Compound	Space group	Case	Method	Calculated energy band gap [eV]
SrAs2O6	P-31m	at 8 GPa	GW (G0W0@PBE)	6.63
SrNbO₂Te	P4/mmm	-	DFT-LDA	0.00
CaSrZr2O6	Amm2	-	HSE06@PBE	5.43
Cu₂SiP₂	Pmmm	pressure: 20 GPa	DFT (PBEsol)	0.00